At the one-shot HSE06 on r2SCAN+rVV10 orbitals and geometries level, an unsupported (101) nanosheet comprising 8 cationic layers of orthorhombic Pca21-Hf0.5Zr0.5O2 (polar axis c, Hf and Zr in alternate planes, at -3% biaxial strain, bare, faces named by its polarization as cut) (remark: not checked against measurements; the film left that phase as it relaxed, and what it became depends on the search) shows a (E_slab − N·E_bulk)/(2A), with E_bulk at the same strain as the slab of 1.626 J/m^2 and an energy relative to the unstrained bulk monoclinic (P21/c) phase of 583.8 meV per cation.

At the HSE06 on r2SCAN+rVV10 geometries level, a free-standing (001) film of 6 cation layers cut from polar orthorhombic (Pca21) ZrO2 (polar axis c, with 1 × (O²⁻ added on the positive face and O²⁻ taken off on the negative face) per 27 Å² cell, faces named by its polarization as cut) (remark: not checked against measurements; the film left that phase as it relaxed, and what it became depends on the search) shows a slab energy in excess of the bulk crystal divided by the total area of both surfaces of 1.462 J/m^2, an E − E(bulk monoclinic P21/c) of 468.7 meV per cation and a vacuum level on the side the polarization points toward minus that on the opposite side of -0.26 eV.

According to r2SCAN on r2SCAN+rVV10 geometries, a T-phase (P42/nmc) HfO2 (001) film with 6 layers of metal ions and vacuum on both sides (Miller indices refer to a 3.6 × 3.6 × 5.2 Å cell, 1 O per 25 Å² cell on each surface replaced by 2 F each) (remark: not checked against measurements; the film left that phase as it relaxed, and what it became depends on the search) has an area-normalized excess energy ΔE/2A (average of both faces, relative to the crystal and free HF and H2O at 0 K) of -0.333 J/m^2, a ΔE vs. bulk m-phase (P21/c) and free HF and H2O at 0 K of 59.6 meV per cation, an energy of the exchange reaction between the bare film and HF, evolving H2O, per O replaced by 2 F (negative if exothermic) of -2.885 eV and an absolute difference in E_vac between the top and bottom surfaces of 0.00 eV.